Computed values

| formula | space group | case | theory | remark | result | observed |
|---|---|---|---|---|---|---|
| Ge2BiSbTe5 | R3m | - | DFT-LDA | doubtful: the gap is so narrow that the bands may be inverted | hole mass (harmonic mean over directions) 0.125 m_e | - |
| HfZr3O8 | P-42m | - | RPBE | doubtful | hole mass (harmonic mean over directions) 1.683 m_e | - |
| Y2ScInN4 | C2/m | - | DFT (PBEsol) | - | hole mass (harmonic mean over directions) 0.682 m_e; shear modulus (Hill average) 108.5 GPa; Young's modulus (Hill average) 271.0 GPa | - |
| CaPbSn2O6 | Amm2 | at 4 GPa | DFT (PBE) | doubtful | hole mass (harmonic mean over directions) 1.401 m_e | - |
| MgCd2Zn5S8 | P3m1 | - | DFT (PBE) | - | hole mass (harmonic mean over directions) 0.574 m_e | - |
| KLaSTe | R3m | - | DFT (PBE) | - | hole mass (harmonic mean over directions) 0.639 m_e; shear modulus (Hill average) 18.31 GPa; Young's modulus (Hill average) 45.72 GPa; elastic constant C11 62.90 GPa; elastic constant C12 19.46 GPa | - |
| RbKBrI | P4/mmm | - | PBE+D3 | - | hole mass (harmonic mean over directions) 1.469 m_e | - |
| Ge3SiO8 | R-3 | biaxially strained by -1.2% in the (0001) plane | DFT (PBEsol) | - | hole mass (harmonic mean over directions) 0.964 m_e; energy relative to the unstrained cell 5.041 meV/atom; mean in-plane stress, positive in tension -7.862 GPa | - |
| 2H-copper scandium oxide | P63/mmc | -3% (0001) biaxial strain, out-of-plane dimension fixed | DFT (PBE) | doubtful | hole mass (harmonic mean over directions) 1.746 m_e | - |
| Pb3O4 | P42/mbc | +2% uniaxial strain along [100] | DFT (PBEsol) | - | hole mass (harmonic mean over directions) 1.094 m_e; energy relative to the unstrained cell 0.004 meV/atom; uniaxial stress, positive in tension -0.023 GPa | - |
| AlInGa2S6 | R3 | +3.6% shear strain between [0001] and [1-100] | DFT (PBEsol) | doubtful | hole mass (harmonic mean over directions) 0.669 m_e | - |
| LaYAl2O6 | R32 | biaxially strained by -1.5% in the (0001) plane | LAK | - | hole mass (harmonic mean over directions) 1.688 m_e; energy relative to the unstrained cell 7.927 meV/atom; mean in-plane stress, positive in tension -7.688 GPa | - |
| Cs2SnBr3I3 | Fmm2 | - | DFT (PBE) | doubtful | hole mass (harmonic mean over directions) 0.654 m_e | - |
| InGa2B3N6 | P3m1 | at 1.5 GPa | DFT (PBE) | - | hole mass (harmonic mean over directions) 0.980 m_e | - |
| Cd3ZnSe4 | Cm | - | DFT (PBEsol) | - | hole mass (harmonic mean over directions) 0.174 m_e | - |
| BaCaHf2O6 | Fm-3m | - | DFT (PBE) | - | hole mass (harmonic mean over directions) 1.265 m_e | - |
| TaSbO5 | I4mm | at 20 GPa | optB86b-vdW | doubtful | hole mass (harmonic mean over directions) 1.478 m_e | - |
| w-boron nitride | - | +1.6% (11-20) biaxial strain, out-of-plane dimension fixed | GFN1-xTB (tight binding) | - | hole mass (harmonic mean over directions) 0.987 m_e; energy relative to the unstrained cell 9.526 meV/atom; mean in-plane stress, positive in tension 15.63 GPa | - |
| YLu3Ni4Sb4 | P-43m | at 12 GPa | r2SCAN meta-GGA | - | hole mass (harmonic mean over directions) 0.249 m_e | - |
| Cu2GaAlO4 | Pnnm | - | TASK | doubtful | hole mass (harmonic mean over directions) 4.133 m_e | - |
| Rb4HgP2 | R-3m | in the unit cell of K4HgP2 | DFT (PBEsol) | - | hole mass (harmonic mean over directions) 1.425 m_e | - |
| lonsdaleite (carbon) | P63/mmc | biaxially strained by +2% in the (0001) plane | rSCAN | - | hole mass (harmonic mean over directions) 0.416 m_e; energy relative to the unstrained cell 15.86 meV/atom; mean in-plane stress, positive in tension 24.78 GPa | unstrained C (diamond, Fd-3m): hole mass = 0.75 m_e (298 K) |
| MgInAlO4 | R3m | uniaxially strained by -1.2% along [0001] | DFT (PBEsol) | - | hole mass (harmonic mean over directions) 2.671 m_e; energy relative to the unstrained cell 1.094 meV/atom; uniaxial stress, positive in tension -2.425 GPa | - |
| ScIn3N4 | Cm | biaxially strained by +0.8% in the (001) plane | DFT (PBE) | doubtful | hole mass (harmonic mean over directions) 0.367 m_e | - |